Within DFT (PBEsol), the (110) surface of L10 NiPt in P4/mmm (5.7 Å film) is found to have a vacuum work function of 5.43 eV.
orthorhombic N₆NbTaV₄ in Amm2 was studied in r²SCAN+rVV10, where its mean density of states in a window of roughly ±0.4 eV centred on E_F equals 0.284 states/eV per atom.
A neutral V_Ru center in monoclinic FeRuS₄ in P2/m ((010) biaxial strain ε = +1.5% (indexed on the ordered crystal's axes), 24 atoms per cell) was studied in DFT (PBE), where its net spin magnetisation per cell equals 0.001 Bohr magnetons and its highest spin moment of any atom equals 0.000 Bohr magnetons.
The (11-20) surface plane of rhombohedral Al₂As₃Ga₂P in R3m (slab thickness = 9.8 Å) was studied in DFT (PBEsol), where its electron affinity (EA) equals 4.42 eV.
Sb substituting for Mo (site 3 of 4) in Mo4S7Se in P3m1 (1 in 16) was studied in PBE+D3(BJ), where its unit-cell parameter a equals 3.182 angstrom, its lattice constant c equals 24.42 angstrom, its average distance from the dopant site to its 6 nearest neighbors equals 2.647 angstrom and its per-atom volume change ΔV/V_0 equals 1.424 %.
triclinic Al₃As₂Ga₂InP₄ in P1 was studied in DFT (PBEsol), where its theoretical density equals 3.857 g/cc, its average distance from each atom to its closest neighbor equals 2.390 angstrom, its unit-cell parameter a equals 6.831 angstrom, its length of lattice vector b equals 6.851 angstrom, its lattice constant c equals 6.853 angstrom and its mean interatomic distance between phosphorus and its 4 nearest neighbouring atoms equals 2.395 angstrom.
Within DFT (PBE), a sheet of HfS2 is found to have an electron affinity (EA) of 5.09 eV.
Within DFT (PBEsol), a Ti_Nb center in hexagonal Hf₂N₆NbTa₃ in P-6m2 (1 in every 4 substituted) is found to have a substitution energy of -0.98 eV.